When an amorphous Mg$_{2}$Sc$_{2}$O$_{5}$/ML WS$_{2}$ stack is calculated with dielectric-dependent PBE0 (remark: a learned potential made the glass; this method failed its lab check), the theoretical band-gap energy of the gate insulator is 5.772 eV.
We ran dielectric-dependent PBE0 on an amorphous Sc$_{0.6}$Ga$_{0.4}$O$_{1.5}$/GaN stack (remark: a learned potential made the glass) and found that its theoretical band-gap energy of the gate insulator is 5.429 eV.
We ran dielectric-dependent PBE0 on an amorphous Y$_{2}$O$_{3}$/ML MoSe$_{2}$ stack (remark: a learned potential made the glass; this method failed its lab check) and found that its theoretical band-gap energy of the gate insulator is 5.464 eV.
We ran dielectric-dependent PBE0 on amorphous Hf0.9B0.1O1.95 on Si (remark: a learned potential made the glass; this method failed its lab check) and found that its theoretical band-gap energy of the gate insulator is 6.269 eV.